Simulation summary

compound, space group, functional, remark, result
CrRh2Te4, C2/m, DFT (r2SCAN), -, second-order elastic constant C46 1.7 GPa
Ag2PdRuF8, P-1, DFT (r2SCAN), -, second-order elastic constant C24 -2.4 GPa; second-order elastic constant C25 0.0 GPa; second-order elastic constant C26 -11.1 GPa; second-order elastic constant C34 -0.9 GPa; second-order elastic constant C35 -5.9 GPa; second-order elastic constant C36 -9.5 GPa
YNi3B2, P6/mmm, DFT (r2SCAN), -, second-order elastic constant C11 309 GPa; second-order elastic constant C12 131 GPa; second-order elastic constant C13 159 GPa; second-order elastic constant C33 298 GPa; second-order elastic constant C44 124 GPa
tetragonal Ti4Ir5Cu, "P4/mmm, no. 123", DFT (r2SCAN), elastically unstable, second-order elastic constant C11 177 GPa; second-order elastic constant C12 362 GPa; second-order elastic constant C13 163 GPa; second-order elastic constant C33 431 GPa; second-order elastic constant C44 96.1 GPa; second-order elastic constant C66 122 GPa